Simulation summary

Calculations on (1-ethyl-1,4-cyclohexadiene)(ethylbenzene)ruthenium adsorbed on amorphous Al$_{2}$O$_{3}$ with no terminating surface groups (lateral cell area 1.11 nm², under 10 Pa of gas) with transition-state theory on ωB97M-V//r2SCAN+rVV10 (remark: not checked against measurements; crowded by its periodic images; includes a rearrangement of the surface; one patch of a glass that a learned potential made) yield a log10 of the equilibrium fractional coverage by the intact molecule, ignoring reactions (250 °C) of 0.0.
With r2SCAN+rVV10, we obtain for bis(cyclopentadienyl)nickel adsorbed on bare TiN(100) surface (cell footprint 1.16 nm²) (remark: not checked against measurements; the adsorbed molecule has a nearly broken bond) a molecular adsorption energy (negative if bound) of -1.81 eV.